First-principles data

r2SCAN gives Co1 Nb1 P2 [Pnma, orthorhombic] a CIE L* of 74, a CIELAB a* (+ red, − green) of -3, a colour coordinate b* of 3 and a chroma in the CIE L*a*b* colour space of 4.

r2SCAN predicts that Ca1 La2 Rh9 [R3̄m, rhombohedral] has a CIE L* of 83, a CIELAB a* (+ red, − green) of 1, a colour coordinate b* of 4 and a chroma in the CIE L*a*b* colour space of 4.

r2SCAN predicts that Ag1 Au4 Ga3 La2 [P4̄m2, tetragonal] has a CIE L* of 81, a CIELAB a* (+ red, − green) of -1, a colour coordinate b* of 14 and a chroma in the CIE L*a*b* colour space of 14.

r2SCAN gives Rh1 Ru1 Se4 [P2₁/c, monoclinic] a CIE L* of 74, a CIELAB a* (+ red, − green) of -1, a colour coordinate b* of -2 and a chroma in the CIE L*a*b* colour space of 2.